Pca2_1 HfO2 (010) slab in vacuum (2 cation layers), polar axis c, bare by r²SCAN+rVV10 (remark: not checked against measurements) => mean d(M–O_2c) at the surface 1.96 Å, mean Bader charge of 2-coordinate oxygen at the surface -1.21 e, mean d(M–O_4c) at the surface 2.18 Å, mean Bader charge of 4-coordinate oxygen at the surface -1.34 e
unsupported 2-cation-layer Hf0.5Zr0.5O2 (211) slab cleaved from the antipolar Pbca phase, indexed on a 10.0 × 5.2 × 5.1 Å cell, Hf and Zr in alternate planes, bare by r²SCAN+rVV10 (remark: not checked against measurements; it may have no barrier to the lower form; only metastable) => average bond length of 2-fold coordinated O at the surface with the lower vacuum level 2.00 Å, average Bader charge of O bonded to 2 cations at the surface with the lower vacuum level -1.26 e, average bond length of 3-fold coordinated O at the surface with the lower vacuum level 2.16 Å, average Bader charge of O bonded to 3 cations at the surface with the lower vacuum level -1.34 e, average bond length of 4-fold coordinated O at the surface with the lower vacuum level 2.19 Å, average Bader charge of O bonded to 4 cations at the surface with the lower vacuum level -1.33 e
a free-standing (011) film of 8 cation layers cut from monoclinic (P21/c) ZrO2, at -3% biaxial strain, bare by r²SCAN+rVV10 (remark: not checked against measurements) => mean d(M–O_2c) at the surface 1.99 Å, mean Bader charge of 2-coordinate oxygen at the surface -1.24 e, mean d(M–O_3c) at the surface 2.13 Å, mean Bader charge of 3-coordinate oxygen at the surface -1.33 e